Ga1 Ge3 Pr4 in Pmm2, wavelength: 633, thickness: 10 by DFT (PBEsol) -> plasma energy (minimum over polarisation directions) 1.68 eV, ratio of the second-largest to the largest principal plasma energy 0.65, 633 nm reflectivity 45 %, −ε′/ε″ (633 nm) 0.00, CIELAB lightness 73, a* (CIE 1976 L*a*b*) 1
Ba5 Li1 Nb4 O15 in R-3m by r2SCAN meta-GGA -> plasma energy (minimum over polarisation directions) 0.30 eV, ratio of the second-largest to the largest principal plasma energy 1, flat-surface solar absorptance 82 %, luminous transmittance in daylight (10 nm film) 96 %, −ε′/ε″ (633 nm) 0.00, 633 nm reflectivity 10 %
In1 Rh1 Sc4 in F-43m, wavelength: 633, thickness: 10 by DFT (PBEsol) -> plasma energy (minimum over polarisation directions) 1.08 eV, ratio of the second-largest to the largest principal plasma energy 1, 633 nm reflectivity 56 %, −ε′/ε″ (633 nm) 0.03, CIELAB lightness 79, a* (CIE 1976 L*a*b*) -1
Bi2 Te1 Y3 in Immm, wavelength: 1310, thickness: 10 by r²SCAN+rVV10 -> plasma energy (minimum over polarisation directions) 3.75 eV, ratio of the second-largest to the largest principal plasma energy 0.98, spectral width of the transparent region above the lowest plasmon frequency 0.01 eV, 1310 nm reflectivity 58 %, −ε′/ε″ (1310 nm) 1.27, CIELAB lightness 67
C3 Ta2 Zr1 in P-3m1, wavelength: 633, thickness: 10 by DFT (PBEsol) -> plasma energy (minimum over polarisation directions) 6.25 eV, ratio of the second-largest to the largest principal plasma energy 0.99, 633 nm reflectivity 49 %, −ε′/ε″ (633 nm) 0.46, CIELAB lightness 63, a* (CIE 1976 L*a*b*) 17